Simulation summary

## monoclinic CrAlSe<sub>3</sub> (No. 11)
rVV10 results
m<sub>e</sub>*: 1.43 m0

## cubic perovskite strontium ferrate(IV) (No. 221), Sr-site Nb, 1 out of 8
r²SCAN+rVV10 results
average DOS within approximately ±0.4 eV of the Fermi level: 0.216 states/eV per atom
net spin magnetic moment per cell: 34.55 μ_B
max. atomic spin moment m<sub>s</sub>: 3.622 μ_B

## hexagonal Hf<sub>3</sub>AuCu<sub>2</sub>Zn<sub>3</sub>(10-10) slab (No. 189), 6.0 Å thick layer
optB88-vdW results
average DOS within approximately ±0.2 eV of the Fermi level: 1.198 states/eV per atom

## TiSn<sub>2</sub>TaS<sub>8</sub>, isolated sheet
r²SCAN+SOC results
vacuum work function: 5.82 eV

## rhombohedral Ta<sub>4</sub>Mo<sub>3</sub>(0001) slab (No. 166), 19.6 Å thick layer
hybrid DFT (HSE06) results
calculated electronic band gap: 0.00 eV

## YPo (Fm-3m), (001) surface, 6.2 Å film
HISS results
remark: doubtful: it includes the strain energy of another functional's geometry
γ<sub>surf</sub>: 0.13 J m⁻²

## monoclinic Mg<sub>2</sub>TaN<sub>3</sub> (No. 12)
HISS+SOC results
calculated electronic band gap: 2.65 eV

## Sr2Au3Ga6 (P31m), neutral Au vacancy, 33-atom cell
DFT (r2SCAN) results
mean outward relaxation of the nearest neighbours around the defect: -0.143 Å
greatest distance moved by any host atom: 0.453 Å

## monoclinic NiAgZn<sub>4</sub> (No. 12)
hybrid DFT (HSE06) results
remark: doubtful: it includes the strain energy of another functional's geometry
E<sub>form</sub>: -0.10 eV atom⁻¹

## tetragonal Mg<sub>3</sub>La<sub>4</sub>Y(110) slab (No. 123), 5.4 Å thick layer
hybrid DFT (HSE06) results
remark: doubtful
average DOS within approximately ±0.2 eV of the Fermi level: 0.990 states/eV per atom

## Ba4CaF10 (I4/m), neutral Ba vacancy, 30-atom cell
DD-r²SCANH results
calculated HOMO-LUMO energy gap ΔE<sub>HL</sub>: 6.768 eV
net spin magnetic moment per cell: 2 μ_B
max. atomic spin moment m<sub>s</sub>: 0.528 μ_B

## cubic Cs<sub>2</sub>PoI<sub>6</sub>(111) slab (No. 225), 6.8 Å thick layer
DFT (LDA) results
ionization potential: 6.17 eV

## tetragonal Pt<sub>6</sub>AuSn (No. 123), neutral B in an interstitial position, supercell of 32 atoms
MS1 results
average DOS within approximately ±0.4 eV of the Fermi level: 0.797 states/eV per atom

## tetragonal Y<sub>2</sub>Sc<sub>4</sub>Sn<sub>3</sub>O<sub>2</sub>(101) slab (No. 139), 12.8 Å thick layer
hybrid DFT (HSE06) results
average DOS within approximately ±0.2 eV of the Fermi level: 0.369 states/eV per atom

## orthorhombic Hf<sub>3</sub>Zr<sub>3</sub>Co<sub>4</sub>Si<sub>6</sub> (No. 38), Co-site Ru (site 2 of 2), 1 out of 12
DFT-PBEsol results
average DOS within approximately ±0.4 eV of the Fermi level: 0.741 states/eV per atom

## Cs3ClBr2 (P-3m1), (10-10) surface, 17.4 Å film
hybrid DFT (HSE06) results
ionization potential: 5.45 eV

## TaNb2Mo3 (Cmmm), Mn substituting for Mo (next to 4 Mo and 4 Nb), 1 in 12
DFT-PBEsol results
substitution energy E<sub>sub</sub>: 0.47 eV

## Hf4AlGe7 (C2), neutral Hf vacancy (next to 2 Al and 8 Ge), 48-atom cell, from the pure elements
PET-MAD-S 1.6 (machine-learned potential) results
defect formation enthalpy ΔH<sub>f</sub>: 2.37 eV

## LiTlSe2 (I-42d), (110) surface, 8.4 Å film
WC results
calculated smallest valence-to-conduction band gap at the same k-point: 1.279 eV

## tetragonal MoPd<sub>2</sub> (No. 139), neutral Mo-site vacancy, 27-atom supercell, Pd-rich conditions
DFT-PBEsol results
defect formation enthalpy ΔH<sub>f</sub>: 1.71 eV

## Ca2RuZn6 (P-3m1), (0001) surface, 11.6 Å film
DFT (LDA) results
average DOS within approximately ±0.2 eV of the Fermi level: 0.480 states/eV per atom

## monoclinic InGa<sub>2</sub>PAs<sub>2</sub> (No. 8)
HISS results
calculated widest DOS gap near the Fermi level E<sub>F</sub>: 1.561 eV
calculated HOMO-LUMO energy gap ΔE<sub>HL</sub>: 1.561 eV

## KNaMnH6 (F-43m)
hybrid DFT (HSE06) results
magnetization M: 0.33 μB per atom

## TiNb3C2P2 (P3m1), Se substituting for P (next to 3 Nb and 3 Ti), 1 in 8
HSEsol results
average DOS within approximately ±0.4 eV of the Fermi level: 0.241 states/eV per atom

## φ-AgIn<sub>2</sub>, In-site Al, 1 out of 16
EV93 results
remark: doubtful
average DOS within approximately ±0.4 eV of the Fermi level: 0.360 states/eV per atom

## rhombohedral VTlF<sub>2</sub>(11-20) slab (No. 166), 4.9 Å thick layer
hybrid DFT (HSE06) results
magnetization M: 0.75 μB per atom

## tetragonal Mg<sub>2</sub>LaZn<sub>4</sub>(100) slab (No. 139), 3.5 Å thick layer
DFT (r2SCAN) results
vacuum work function: 3.92 eV

## Mg3ZrCu8 (P3m1), Zn substituting for Cu (site 1 of 4), 1 in 24
DFT (r2SCAN) results
average DOS within approximately ±0.4 eV of the Fermi level: 0.402 states/eV per atom

## orthorhombic BaAu<sub>2</sub>SnS<sub>4</sub>(010) slab (No. 23), 3.8 Å thick layer
HISS results
remark: doubtful: it includes the strain energy of another functional's geometry
γ<sub>surf</sub>: 0.15 J m⁻²

## ikunolite (Bi<sub>4</sub>S<sub>3</sub>), S-site Te (6-fold site), 1 out of 12
SevenNet-0 (machine-learned potential) results
remark: doubtful: it includes the strain energy of another functional's geometry
substitution energy E<sub>sub</sub>: 0.57 eV

## Ca2MgPt4Al3 (P-4m2)
DFT-PBEsol results
average DOS within approximately ±0.4 eV of the Fermi level: 0.410 states/eV per atom

## tetragonal Cs<sub>5</sub>HBr<sub>4</sub>(001) slab (No. 139), 17.6 Å thick layer
HISS+SOC results
calculated smallest valence-to-conduction band gap at the same k-point: 4.252 eV